Calculated properties

Ag2CdSiTe2Se2 (space group C2)
functional: ensemble Monte Carlo (on r2SCAN's valleys corrected by HSE06)
(v_peak − vd(2E_peak))/v_peak for electrons: 27 %
maximum electron drift velocity: 1.39 10⁷ cm/s
electric field to reach 90% of the maximum electron drift velocity: 12 kV/cm
Monte Carlo electron mobility along the field: 1200 cm2/V·s
electron peak-velocity field: 16 kV/cm
average carrier energy for electrons under a 20 kV/cm applied field: 0.288 eV

Ag2BeSiSe4 (space group I-4)
functional: ensemble Monte Carlo (on r2SCAN's valleys corrected by HSE06)
(v_peak − vd(2E_peak))/v_peak for electrons: 28 %
maximum electron drift velocity: 1.75 10⁷ cm/s
electric field to reach 90% of the maximum electron drift velocity: 28 kV/cm
Monte Carlo electron mobility along the field: 790 cm2/V·s
electron peak-velocity field: 38 kV/cm
average carrier energy for electrons under a 100 kV/cm applied field: 0.513 eV